DFT results

crystal, symmetry, case, experimental value, functional, result
MgIn₃, "Pm3̄m, no. 221", "cadmium substituting for magnesium, substitution level 1/8", -, PBE, cell length a 4.670 Å; average distance from the dopant site to its 12 nearest neighbors 3.319 Å; relative change in mean atomic volume 0.599 %
CrVO₃, "R32, no. 155", -, -, PBE, cell length a 4.919 Å; unit-cell edge length c 14.08 Å
RuRh₂Co₃, "P3m1, no. 156", "nickel substituting for cobalt (next to 9 Co and 3 Ru), 8.33% Ni doping", -, PBE, cell length a 2.648 Å; unit-cell edge length c 12.48 Å; average distance from the dopant site to its 12 nearest neighbors 2.586 Å; relative change in mean atomic volume 0.103 %
Li2GaAlO4, C2221, "Ti substituting for Al, 25% Ti", -, PBEsol, cell length a 7.480 Å; lattice parameter b 7.503 Å; unit-cell edge length c 6.308 Å; average distance from the dopant site to its 4 nearest neighbors 1.885 Å; relative change in mean atomic volume 2.197 %
InGaPSb, "Pmm2, no. 25", "germanium substituting for antimony, 12.5% Ge doping", -, PBEsol, cell length a 4.097 Å; lattice parameter b 4.239 Å; unit-cell edge length c 6.077 Å; average distance from the dopant site to its 4 nearest neighbors 2.515 Å; relative change in mean atomic volume -1.691 %
Li₂PbTa₂O₇, "I4/mmm, no. 139", -, -, PBEsol, cell length a 3.960 Å; unit-cell edge length c 18.16 Å; crystal density 8.106 g/cm³; average nearest-neighbour interatomic distance 2.038 Å; average bond length from Pb to its 12 closest atoms 2.785 Å
t-hafnium oxide, -, -, "HfO2 (tetragonal, P42/nmc): density 10.01 g/cm³ (high-temperature phase)", PBE, cell length a 3.604 Å; unit-cell edge length c 5.264 Å; crystal density 10.22 g/cm³; average nearest-neighbour interatomic distance 2.069 Å; shortest interatomic distance 2.069 Å
BP, P3m1, -, -, rev-vdW-DF2, cell length a 3.210 Å; unit-cell edge length c 7.142 Å